Computed values

Calculations on ordered HgGa$_{0.5}$Al$_{0.5}$ (space group C2/m) with r²SCAN yield an average DOS within approximately ±0.2 eV of the Fermi level of 0.370 states/eV per atom.

With DD-r2SCANH+SOC, we obtain for ordered TlOCl$_{0.5}$I$_{0.25}$Br$_{0.25}$ (space group Fmm2) a calculated band gap of 1.59 eV.

Calculations on ordered InAs$_{0.4}$Sb$_{0.6}$ (space group Imm2) (ε$_{biax}$ = -3% in the (001) plane) with LDA yield an E$_{strain}$ of 12.88 meV/atom and a direction-averaged in-plane stress σ$_{ip}$ (positive for tension) of -2.272 GPa.

With r²SCAN, we obtain for Rb$_5$AuO$_2$Te (space group P4/mmm) (at the lattice parameters of Rb$_5$AgO$_2$Te) a calculated min. direct gap of 1.507 eV.

Calculations on AlB$_4$N$_5$ (space group I-4m2) ((001) biaxial strain, ε$_∥$ = -2.25%, ε$_⊥$ = 0) with GFN1-xTB (tight binding) yield a calculated band gap of 2.13 eV.

Calculations on Rb4CdP2 (space group R-3m) with GGA-PBEsol yield an E$_{form}$ of -0.31 eV/atom.

Calculations on antiperovskite Ca$_3$SnO (space group Pm-3m) (ε$_{biax}$ = +2.25% in the (110) plane) with r2SCAN+D3(BJ) yield an E$_{strain}$ of 10.14 meV/atom and a direction-averaged in-plane stress σ$_{ip}$ (positive for tension) of 3.157 GPa.

Calculations on FeCo$_5$Te$_6$ (space group R-3) with r²SCAN yield a cell volume per atom of 17.2 Å3/atom.